| crystal | space group | functional | remark | result |
|---|---|---|---|---|
| Zn$_{7}$SeS$_{5}$Te | Cm, #8 | Stillinger-Weber (force field) | - | G$_{VRH}$ 32.40 GPa; Hill-averaged Young's modulus 86.30 GPa; maximum phonon frequency at Γ (simulation cell) 453.6 1/cm; ΔE$_{mix}$ vs. Imm2 Zn$_{7}$Se$_{6}$Te and Imm2 Zn$_{7}$S$_{6}$Te 3.536 meV per atom; Poisson's ratio (Hill) 0.332; polycrystalline longitudinal sound velocity 5.340 km s⁻¹ |
| In$_{2}$Al$_{2}$AsSb$_{3}$ | P-4m2, #115 | DFT-PBEsol | - | G$_{VRH}$ 25.28 GPa; Hill-averaged Young's modulus 65.16 GPa; C11 91.50 GPa; C12 24.71 GPa; C13 39.74 GPa; C33 71.62 GPa |
| BAl$_{3}$P$_{3}$As | Pmm2, #25 | GFN1-xTB (tight binding) | - | G$_{VRH}$ 38.60 GPa; Hill-averaged Young's modulus 100.4 GPa; Poisson's ratio (Hill) 0.300; estimated Vickers hardness (empirical correlation) 5.829 GPa; polycrystalline longitudinal sound velocity 6.911 km s⁻¹; S-wave velocity of the polycrystalline material 3.691 km s⁻¹ |
| monoclinic InAlGa₂S₆ | Cm | MACE-MPA-0+D3(BJ) (machine-learned potential) | - | G$_{VRH}$ 31.48 GPa; Hill-averaged Young's modulus 82.51 GPa; Poisson's ratio (Hill) 0.310; polycrystalline longitudinal sound velocity 5.405 km s⁻¹; S-wave velocity of the polycrystalline material 2.835 km s⁻¹; Debye temperature (elastic) 347.3 K |
| Sc$_{2}$TiAl | Fm-3m, #225 | DFT-HSE06 | doubtful | G$_{VRH}$ 48.23 GPa; Hill-averaged Young's modulus 119.6 GPa; C11 109.8 GPa; C12 59.95 GPa; C44 74.89 GPa; Poisson's ratio (Hill) 0.240 |
| Zr$_{2}$Pt$_{2}$AlSb | I-42d, #122 | DFT-PBEsol | - | G$_{VRH}$ 65.38 GPa; Hill-averaged Young's modulus 170.7 GPa; C11 221.8 GPa; C12 110.4 GPa; C13 108.6 GPa |
| MgZn$_{3}$SeS$_{2}$Te | Amm2, #38 | DFT-PBEsol | - | G$_{VRH}$ 24.69 GPa; Hill-averaged Young's modulus 65.28 GPa; maximum phonon frequency at Γ (simulation cell) 313.1 1/cm; ΔE$_{mix}$ vs. Amm2 MgZn$_{3}$Se$_{3}$Te and Amm2 MgZn$_{3}$S$_{3}$Te 10.79 meV per atom; Poisson's ratio (Hill) 0.322; polycrystalline longitudinal sound velocity 4.600 km s⁻¹ |
| SnGe$_{3}$RuP$_{4}$ | P1, #1 | PET-MAD-S 1.6 (machine-learned potential) | - | G$_{VRH}$ 63.12 GPa; Hill-averaged Young's modulus 155.7 GPa; maximum phonon frequency at Γ (simulation cell) 383.2 1/cm; ΔE$_{mix}$ vs. P1 Ge$_{4}$RuP$_{4}$ and P1 Sn$_{4}$RuP$_{4}$ 32.30 meV per atom; Poisson's ratio (Hill) 0.233; polycrystalline longitudinal sound velocity 5.793 km s⁻¹ |
| CoNi$_{3}$V$_{2}$Si$_{6}$ | Fmm2, #42 | PET-OMat-S (machine-learned potential) | - | G$_{VRH}$ 71.88 GPa; Hill-averaged Young's modulus 187.2 GPa; maximum phonon frequency at Γ (simulation cell) 385.7 1/cm; ΔE$_{mix}$ vs. P-4m2 Co$_{2}$VSi$_{3}$ and P-4m2 Ni$_{2}$VSi$_{3}$ -15.34 meV per atom; Poisson's ratio (Hill) 0.302; polycrystalline longitudinal sound velocity 6.963 km s⁻¹ |
| Zr$_{4}$Fe$_{2}$Pd$_{2}$Bi$_{3}$Sb | C2, #5 | PET-OMat-S (machine-learned potential) | - | G$_{VRH}$ 55.67 GPa; Hill-averaged Young's modulus 144.4 GPa; Poisson's ratio (Hill) 0.297; polycrystalline longitudinal sound velocity 4.534 km s⁻¹; S-wave velocity of the polycrystalline material 2.438 km s⁻¹; Debye temperature (elastic) 292.6 K |
| HfSi$_{3}$O$_{8}$ | Immm, #71 | DFT-PBEsol | - | G$_{VRH}$ 148.2 GPa; Hill-averaged Young's modulus 374.3 GPa; maximum phonon frequency at Γ (simulation cell) 941.6 1/cm; Poisson's ratio (Hill) 0.263; polycrystalline longitudinal sound velocity 8.779 km s⁻¹; S-wave velocity of the polycrystalline material 4.977 km s⁻¹ |
| Ta$_{5}$VC$_{3}$ | P3m1, #156 | MACE-MPA-0 (machine-learned potential) | - | G$_{VRH}$ 123.7 GPa; Hill-averaged Young's modulus 322.6 GPa; C11 473.7 GPa; C12 163.9 GPa; C13 175.8 GPa; C33 490.2 GPa |